At the PBE0@PBE level, O incorporated on the F sublattice (OF) in alpha-quartz-type BeF₂ (5.56% O) shows a calculated widest gap near the Fermi level of 5.088 eV, a calculated gap between filled and empty levels of 4.787 eV, a net spin moment of the cell of 1 μB and a largest spin moment on one atom of 0.515 μB.
At the DFT-PBE level, a neutral F interstitial in AlF3 [Pm-3m] (32-atom cell) shows a calculated widest gap near the Fermi level of 7.303 eV and a calculated gap between filled and empty levels of 0.000 eV. In the lab, undoped AlF3 (R-3c) shows a band gap of 11.0 eV (approximate value).
At the HSE06@PBE level, rhombohedral KO₃Br [No. 160] shows a calculated widest gap near the Fermi level of 5.022 eV and a calculated gap between filled and empty levels of 5.022 eV.
According to mBJ, a neutral native Ga interstitial (Gaᵢ) in trigonal LiGaSSe [No. 156] (36-atom cell) has a calculated widest gap near the Fermi level of 0.550 eV and a calculated gap between filled and empty levels of 0.000 eV.